Computed values

1. methylated amorphous SiO2 with 2.8 × 10¹⁴ Si-CH3/cm² and 1.4 × 10¹⁴ OH/cm² (SiOCH model), reaction O-H* + Ru(tmm)(CO)3 → O-Ru(CO)3(tmm·H)* (Ru(tmm)(CO)3 = tricarbonyl(trimethylenemethane)ruthenium), A = 1.45 nm², P = 10 Pa: transition-state theory on optB88-vdW//r2SCAN+rVV10 (remark: r2SCAN+rVV10 missed its lab check on sticking probabilities; one patch of a glass that a learned potential made; the saddle may be that of another motion; the slab may have a lower form) Arrhenius activation energy of the reaction from the adsorbed state (250 °C) 0.98 eV, log10 of the rate constant of the reaction from the adsorbed state in s⁻¹ (250 °C) 3.5, log10 of the reverse rate constant in s⁻¹ (250 °C) 1.6, log10 of the forward rate per site in s⁻¹, ignoring the reverse reaction (250 °C) -3.3
2. otherwise clean 2×1 surface of fully strained Ge0.875Sn0.125(001) on Ge, in-plane strain −1.9%, reaction H* + H* → H2(g) (recombinative desorption) at the two atoms of one dimer (Ge-H and Ge-H), A = 2.56 nm² per surface cell: r2SCAN+rVV10 (remark: not checked against measurements; one random arrangement of the alloy; other bonds change too; the surface rearranged as it relaxed) reaction energy (to the separated products) 1.20 eV, reaction energy (to the adsorbed products, before desorption) 1.14 eV, desorption energy of the gaseous product 0.06 eV
3. polar Pca2₁ phase of HfO2 with 12.5 cat.% Y and F on 6.25% of anion sites, fully relaxed at zero stress, one Hf28Y4O60F4 special quasirandom structure, uniform switching path that exchanges the polar and spacer layers: r2SCAN+rVV10 (remark: not checked against measurements) energy of the reversed state relative to the start, with the dopants left in place 68.9 meV per formula unit, spontaneous polarization (half the charge switched along c) 48.9 μC/cm²
4. copper (space group #225), manganese impurity atom on the (100) facet, surface: vicinal (9 -1 1), unreconstructed, step direction: [011], terrace width: 11.4 Å, line density: 1 Mn per 7.6 Å of step, site: terrace center, top layer, substituting Cu: r2SCAN+rVV10 on rescaled PBEsol geometries magnetic moment of Mn 4.2 μB
5. a-InGaZnO4 model prepared by cooling at 270 K/ps, O atom (bonded to 1 In and 2 Ga; 3.97 Å from the defect) at interstitial H (charge -1; as H on metal; nearest metals In at 1.8 Å, Zn at 2.1 Å, In at 2.8 Å, Ga at 3.1 Å and Zn at 3.3 Å): LAK on r2SCAN geometries (remark: such values missed their lab check; a learned potential made the glass; usually not the lowest form at this charge; includes a lasting rearrangement of the glass) quadrupole coupling C_Q of ¹⁷O 4.71 MHz
6. gaseous MoCl3Br⁻, quartet, anion of: bromotrichloromolybdenum: ωB97X-D3(BJ) shortest Mo-Cl distance (center to ligand) 2.298 Å, longest Mo-Cl distance (center to ligand) 2.365 Å, Mo-Br distance 2.516 Å, smallest Br-Mo-Cl angle 100 degrees, largest Br-Mo-Cl angle 143 degrees, smallest Cl-Mo-Cl angle 100 degrees
7. gas-phase reaction TaCl4(OiPr) → TaCl4 + OiPr: a collision-limit estimate on ωB97M-V//PBE0-D3(BJ) (remark: not checked against measurements) log10 of an upper bound on the high-pressure rate constant in s⁻¹ (200 °C) -23.6, log10 of an upper bound on the high-pressure rate constant in s⁻¹ (300 °C) -16.0, log10 of an upper bound on the high-pressure rate constant in s⁻¹ (400 °C) -10.7
8. N2H4* dissociation to 2 NH2* on Mo(111): RPBE//rev-vdW-DF2 (remark: not checked against measurements) reaction energy (each species adsorbed separately) -2.84 eV
9. isolated system of one neutral gallium atom and one neutral bismuth atom, lowest-energy state found, with respect to the isolated atoms: scalar-relativistic r2SCAN (remark: not checked against measurements; lacks spin-orbit coupling, which matters here) interaction energy (1.8 Å apart) 4.971 eV, interaction energy (2 Å apart) 1.185 eV, interaction energy (2.2 Å apart) -0.628 eV, interaction energy (2.4 Å apart) -1.390 eV
10. bare (10-10) surface of GaN, etch step HF(g) → F (on 1 Ga) + H (on 1 N) (HF splitting its H-F bond, starting over Ga and N), simulation cell of 0.99 nm²: r2SCAN+rVV10 zero-point correction to the reaction energy (from the separated reactants to the product) 0.12 eV
11. adsorbed methanol (MeOH) on the bare (110) facet of NiAl, adsorbed as the whole molecule, 1.08 per square nanometre: vdW-DF2 (remark: the same calculation in r2SCAN+rVV10 missed its lab check) adsorption energy (negative if bound) -0.54 eV
12. Ni2Al3 (space group P-3m1), off-center F on Al's site, the 2d Al site: r2SCAN relaxation volume (180-site supercell) 2.7 Å³, distance from the defect atom to the nearest Al atom 1.78 Å, displacement of the F defect atom from the center of its site 1.11 Å, Bader charge of the F defect atom -0.89 e
13. gaseous Ge(SH)⁺, singlet, cation of: (sulfanyl)germanium: ωB97X-D3(BJ) zero-point energy 0.230 eV
14. amorphous phase of In-Ga-Zn-O with 2:2:1 cation stoichiometry, O atom (bonded to 2 In and 1 Ga; 3.31 Å from the defect) at interstitial H (charge -1; as H on metal; nearest metals Zn at 1.6 Å, In at 2.3 Å, In at 2.6 Å, Ga at 3.4 Å and In at 3.6 Å): r2SCAN (remark: such values missed their lab check; a learned potential made the glass; usually not the lowest form at this charge) quadrupole coupling C_Q of ¹⁷O 4.53 MHz, field-gradient asymmetry η 0.37
15. ZrO2(-111) (monoclinic, clean surface), ordered monolayer of the phosphonic acid C8H19O3P (R-PO(OH)2 → RPO3H* + H*, R = octyl, H* on a surface anion), coverage 4.51 molecules nm⁻², 2 per surface cell: r2SCAN+rVV10 on rev-vdW-DF2 geometries (remark: not checked against measurements; a proton has passed between the heads, so the equation gives their average form) reaction energy per molecule (from the uncoated surface and the gas, negative if favourable) -3.36 eV
16. dissociation of gaseous WF2(OH) into WF2 and OH: B2GP-PLYP-D3(BJ)//ωB97X-D3(BJ) (remark: not checked against measurements; a ground state's spin is unsure) bond dissociation energy at 0 K 4.32 eV